Q: What does ωB97M-V//ωB97X-D3(BJ) give for the gas-phase ligand exchange MoO2Cl2 + In(CH3)3 → MoO2(CH3)Cl + In(CH3)2Cl (remark: not checked against measurements; DFT didn't confirm the whole path; part of the path wasn't followed, so the barrier may be higher)?
A: The enthalpy of the singlet transition state relative to the separated reactants at 298 K is -4.1 kJ mol⁻¹.